PBEsol gives tetragonal Al5Y4La (space group P4/mmm) an incompressibility of 65 GPa.
r²SCAN+D3(BJ) predicts that a 2D form of hexagonal SnSSe (space group P6_3mc) (3-layer-thick film) (remark: doubtful) has an electron affinity (EA) of 5.87 eV.